{"formula": "Li2NaP", "sg": "No. 225", "xc": "mBEEF", "energy of formation [eV per atom]": -0.7}
{"formula": "La2MgY", "sg": "No. 225", "xc": "PBEsol", "energy of formation [eV per atom]": 0.0}
{"formula": "Mg3Sn2Te5", "sg": "C2/m", "xc": "r²SCAN", "energy of formation [eV per atom]": -0.7}
{"formula": "La4Au2Zn5Ag", "sg": "Fmm2", "xc": "HSE06", "energy of formation [eV per atom]": -0.5}
{"formula": "H2Ba2SOI2", "sg": "Cm", "xc": "vdW-DF2", "energy of formation [eV per atom]": -1.8}
{"formula": "Pd2Rb3KO4", "sg": "No. 8", "xc": "r2SCAN+D3(BJ)", "remark": "doubtful: it includes the strain energy of another functional's geometry", "energy of formation [eV per atom]": -1.2}
{"formula": "InPd2Pt", "sg": "No. 123", "xc": "PBEsol", "energy of formation [eV per atom]": -0.4}
{"formula": "K3H2F", "sg": "P-3m1", "xc": "SevenNet-0 (machine-learned potential)", "energy of formation [eV per atom]": -1.0}